First-principles data

Formula	Space group	System	Functional	Remark	Result
bare rutile TiO2(110)	-	ordered monolayer of the phosphonic acid C11H26NO3P (R-PO(OH)2 → RPO3H* + H*, R = 11-aminoundecyl, H* on a surface anion), 3.49 molecules per nm², 2 per cell	rev-vdW-DF2	this kind of calculation missed its lab check; sensitive to the slab's thickness; such tilts were far too large; protons moved, so the layer isn't quite the equation's product	average tilt of the tails away from the perpendicular to the surface 51.5 deg
a-InGaO (In:Ga = 1:2)	-	O atom (bonded to 3 Ga; 3.86 Å from the defect) at an O vacancy (charge +2; the missing O was bonded to 1 In and 2 Ga; nearest metals In at 2.1 Å, Ga at 2.2 Å, Ga at 2.4 Å, Ga at 3.0 Å and Ga at 3.7 Å)	LAK on r²SCAN geometries	such values missed their lab check; a learned potential made the glass; includes a lasting rearrangement of the glass	electric quadrupole coupling constant C_Q of the O-17 nucleus 5.32 MHz
a regular Si-Si bond with added H near the interface of SiO2 on Si0.75Ge0.25(001) strained to Si	-	1.6 Å into the Si0.75Ge0.25 from interface 1	DFT-r2SCAN	one site in one model; a metastable level in HSE06; its depth differs with its charge; the same calculation in HSE06 missed its lab check	energy of the +1/0 transition level relative to the valence-band edge of Si₀.₇₅Ge₀.₂₅ 0.40 eV; energy of the 0/-1 transition level relative to the valence-band edge of Si₀.₇₅Ge₀.₂₅ 0.30 eV
clean Si₀.₅Ge₀.₅(001)-(2×1) surface	-	band of the wag of SiH2 bonded to two Si (mixed with the twist of SiH2 bonded to two Si; rock of SiH3 bonded to Si; one mode per cell) at the reacting site after the step Si2H6(g) → Si2H5* + H* (at the two atoms of one dimer (bare Si and bare Si)), cell covering 2.5 square nanometres	r²SCAN+rVV10	the product may have lower forms	harmonic frequency 682 cm^-1
reaction Cu(P(CH3)3)(acac)* → Cu(acac)* + P(CH3)3* on Al-terminated θ-CuAl2(001) precovered with 1.6 acac per nm²	-	1.83 nm² cell, acac: acetylacetonate	harmonic transition-state theory on optB88-vdW//rev-vdW-DF2	the same calculation in rev-vdW-DF2 missed its lab check on clean surfaces' barriers; the saddle has no imaginary mode on a rigid slab; the surface itself rearranges; any barrier to entering the layer is left out; may be too fast, as any rise to the separated fragments isn't counted	log10(reaction probability per collision from the gas) at 300 °C, site blocking by the layer ignored 0.0
the reaction Ru(CH2CHCH2)2(cod)* + O* → Ru(cyclo[CCH2CH2CHCHCH2CH2CH])(CH2CHCH2)2* + OH* on Ru(0001) precovered with 7.5 O per nm²	-	1.59 nm² cell, cod: 1,5-cyclooctadiene	RPBE//rev-vdW-DF2	the barrier may be too high, as the path starts above the reactants' lowest state; the clean surface's cell may differ in width	TS energy shift, covered minus clean surface, gas-referenced 1.35 eV
polar orthorhombic HfO₂	Pca2₁	C–H complex (C_{O}–Hᵢ), charge 0, spin 1/2, on the O site with 3 Hf at a mean 2.10 Å, about C1 symmetry, nucleus: Hf with 6 O at 2.05 to 2.27 Å and 1 C at 2.27 Å, 2.27 Å from the atom with the most spin	DD-PBE0 on HSE06 geometries	this charge is never the stable one; the electron may be partly the host's own; the isotropic part lacks core polarization	¹⁷⁷Hf Fermi contact hyperfine interaction 71.3 MHz; ¹⁷⁷Hf anisotropic hyperfine parameter b (A∥ = a + 2b) 7.53 MHz
clean Nb(110)	-	reaction SiH4 → SiH3* + H* (dissociative adsorption), cell cross-section 1.23 nm² parallel to the surface	r²SCAN+rVV10	this method missed its lab check on barriers; a lower path may exist; no saddle was found	activation energy relative to the initial point of the path 0.00 eV